formula  symmetry  method  remark  formation energy [eV/atom]
LaNiGeN  P4/nmm, #129  HSE06  doubtful: it includes the strain energy of another functional's geometry  -0.90